r2SCAN gives La4TaN5 (I4) a NN Ta–N separation of 1.90 Å and a NN La–N separation of 2.47 Å.
r2SCAN gives AgBi$_2$IrO$_8$ (Cmmm) a total DOS at the Fermi energy calculated with SOC of 0.16 per eV per atom.
r2SCAN+rVV10 predicts that NaCmTe2 (R-3m) has a ΔE$_f$ of -1.48 eV atom⁻¹.
r2SCAN predicts that V$_6$NiAu (Pm$\bar{3}$) has a total DOS at the Fermi energy calculated with SOC of 0.99 per eV per atom.
r2SCAN gives BaAu$_4$In$_2$Ga (R$\bar{3}$m) a density of electronic states at ε$_F$ of 0.32 per eV per atom.
r2SCAN predicts that NiRuAl2 (P4/mmm) has a density of electronic states at ε$_F$ of 0.33 per eV per atom.
r2SCAN gives MgCo4Sn6 (I-42m) a C$_{abs}$/V of a small sphere in water (400–700 nm) of 8.4 μm²/μm³ and a C$_{abs}$/V of a small sphere in water (700–1350 nm) of 3.9 μm²/μm³.
r2SCAN predicts that La$_3$ScO$_6$ (Cmc2$_1$) has a per-atom electron population of the occupied La(5d) states of 1.2, a mean energy of the filled lanthanum 5d states measured from the valence band edge of -1.72 eV, a per-atom electron population of the occupied La(4f) states of 0.2, a mean energy of the filled lanthanum 4f states measured from the valence band edge of -0.85 eV, a per-atom electron population of the occupied Sc(3d) states of 1.3 and a mean energy of the filled scandium 3d states measured from the valence band edge of -1.57 eV.
r2SCAN predicts that Sc$_2$Ru$_5$GeB$_2$ (P4/mbm) has an imaginary dielectric function ε$_2$ (interband only) at 0.5 eV of 80, an imaginary dielectric function ε$_2$ (interband only) at 0.75 eV of 46, an imaginary dielectric function ε$_2$ (interband only) at 1 eV of 31, an imaginary dielectric function ε$_2$ (interband only) at 1.25 eV of 19, an imaginary dielectric function ε$_2$ (interband only) at 1.5 eV of 13 and an imaginary dielectric function ε$_2$ (interband only) at 2 eV of 13.
r2SCAN gives YZr$_2$Ga$_2$ (P4/mbm) a nearest-neighbour Ga–Ga distance of 2.55 Å, a NN Zr–Ga separation of 2.88 Å and a NN Y–Ga separation of 3.00 Å.
r2SCAN gives CuSnSeF (P4/nmm) an energy separation between the two highest valence bands of 0.59 eV.
r2SCAN+rVV10 gives ordered Zr$_{0.5}$Ti$_{0.5}$S$_2$ (C2/m) an electron band mass of 0.77 mₑ.